DFT results

1. Cs2SrI2Cl2 (I4/mmm): r²SCAN+rVV10 valence-band hole effective mass within the ab plane 2.4 mₑ, c-axis hole mass m_h,c 6.5 mₑ
2. TlOsF6 (No. 166): r2SCAN valence-band hole effective mass within the ab plane 9.3 mₑ, c-axis hole mass m_h,c 46 mₑ
3. Mg3B7O13F (No. 161): r2SCAN valence-band hole effective mass within the ab plane 7.6 mₑ, c-axis hole mass m_h,c 2.8 mₑ
4. K3AgO2 (No. 58): r2SCAN effective mass of holes in the a direction 13 mₑ, b-axis hole mass m_h,b 14 mₑ, c-axis hole mass m_h,c 23 mₑ
5. Mg2CoF6 (R3): r²SCAN+U valence-band hole effective mass within the ab plane 46 mₑ
6. Ba4AsI5 (No. 12): r²SCAN+rVV10 b-axis hole mass m_h,b 1.3 mₑ, c-axis hole mass m_h,c 5.3 mₑ
7. K4Y3ScO8 (No. 166): r2SCAN valence-band hole effective mass within the ab plane 1.7 mₑ, c-axis hole mass m_h,c 6.9 mₑ
8. RbAg2PSe2S2 (C2): r²SCAN+rVV10 hole effective mass at 3° from the c* axis 0.31 mₑ, b-axis hole mass m_h,b 0.45 mₑ, m_h at 3° to [100] 1.0 mₑ